optB88-vdW run on orthorhombic perovskite lanthanum gallium oxide, (001) in-plane biaxial strain of -0.75% finished: calculated energy band gap = 3.6 eV; vs measured: unstrained LaGaO3 (orthorhombic perovskite, Pnma): band gap = 4.4 eV
PBEsol run on tetragonal SnCd₃Te₄ (space group I-42m, #121) finished: V/N = 37 Å³ per atom
EAM (force field) run on orthorhombic AlCo₃W₂ (space group Cmmm, #65), (001) in-plane biaxial strain of -1.2% (remark: doubtful: it relaxed to a cell whose proportions differ from the given one's by over 8%; without LO-TO splitting) finished: highest-frequency Γ mode without LO–TO splitting = 316 cm⁻¹
BEEF-vdW run on rhombohedral Pt₃Ba₂ (space group R-3m, #166) finished: V/N = 30 Å³ per atom
r2SCAN run on RbNbO3 (space group R3m), on the lattice of KNbO3 finished: frequency of the lowest Γ-point optical mode (negative values denote imaginary frequencies) = 174.5 cm⁻¹, average ε_∞ = 5.097, orientationally averaged refractive index in the long-wavelength limit = 2.258, refractive index difference n_e − n_o = -0.094
PBEsol run on KMg4As3 (space group P4/mmm) (remark: without LO-TO splitting) finished: highest-frequency Γ mode without LO–TO splitting = 310 cm⁻¹
r2SCAN run on cubic SnPtTi₆ (space group Pm-3, #200) finished: formation enthalpy = -0.5 eV/atom
r2SCAN+D3(BJ)-ATM run on trigonal SnZrHf₂Se₈ (space group P3m1, #156) (remark: without LO-TO splitting) finished: highest-frequency Γ mode without LO–TO splitting = 266 cm⁻¹
PBEsol run on tetragonal PtMgBaGe₂ (space group I-4m2, #119) finished: V/N = 22 Å³ per atom
HSE06 run on cubic InBa₂PO₆ (space group Fm-3m, #225), (001) in-plane biaxial strain of +0.75% finished: frequency of the lowest Γ-point optical mode (negative values denote imaginary frequencies) = 139.2 cm⁻¹
PET-OMAD-S (machine-learned potential) run on cubic InPdLi₂ (space group F-43m, #216) finished: G_H = 18.63 GPa, Young's modulus (Voigt–Reuss–Hill average) = 51.03 GPa, c11 = 73.51 GPa, c12 = 60.85 GPa, c44 = 36.91 GPa, Poisson's ratio (Hill) = 0.369
PET-OMat-S (machine-learned potential) run on orthorhombic Pt₅Mn (space group Cmmm, #65) finished: G_H = 62.10 GPa, Young's modulus (Voigt–Reuss–Hill average) = 168.1 GPa, Poisson's ratio (Hill) = 0.353, isotropic aggregate V_P = 3.833 km s⁻¹, transverse sound velocity v_t of the polycrystalline aggregate = 1.827 km s⁻¹, Debye characteristic temperature from elastic data = 246.3 K